Computed values

r²SCAN gives tetragonal ordered Sn0.125Si0.25Ge0.625 [No. 111] a mixing enthalpy with respect to P-43m Si3Ge5 and P-43m Sn3Ge5 of 30.00 meV atom⁻¹.